Simulation summary

ordered Y3As0.5Sb1.5Bi (C2)
functional: r2SCAN meta-GGA
D(E) averaged from about 0.4 eV below to about 0.4 eV above EF: 0.125 states/eV per atom
energy relative to the composition-weighted average of Y6AsSb5 and Y6AsBi5 in their C2/m forms: 1.444 meV per atom

Al3As2P (I-4m2), neutral vacant Al site (VAl) (next to 4 As), relative to the pure elements, supercell of 30 atoms
functional: DFT (PBEsol)
remark: doubtful
formation energy E_f: 4.17 eV

O7TaY3 (Cmcm), Hf dopant on a Ta site (HfTa), 1 of 4 replaced
functional: RS-DDH
remark: doubtful: the k-mesh, or the interpolation on it, may be too coarse
computed largest Eg near the Fermi energy: 4.966 eV

F6PbPd (R-3m)
functional: r2SCAN+rVV10
remark: doubtful
hole effective mass (harmonic mean over directions): 2.308 mₑ